Calculated properties

Task: estimate the LDA result for the (10-10) surface of Nb-Ir-Co compound Nb2IrCo3 (space group P6_3/mmc) (film thickness 4.1 Å) (remark: doubtful: it includes the strain energy of another functional's geometry).
Answer: surface energy 3.15 J/m2

Task: estimate the r2SCAN result for the (11-20) surface of vanadium aluminum nitride (V2AlN) (space group P6_3/mmc) (film thickness 4.3 Å).
Answer: surface energy 2.36 J/m2

Task: estimate the SevenNet-l3i5 (machine-learned potential) result for the (110) surface of Fe-Pd-Ni compound Fe4PdNi5 (space group Pmmm) (film thickness 6.1 Å).
Answer: surface energy 1.91 J/m2

Q: What does SevenNet-l3i5 (machine-learned potential) give for the (010) surface of dicopper tin trisulfide (space group Imm2) (film thickness 11.4 Å)?
A: The surface energy is 0.22 J/m2.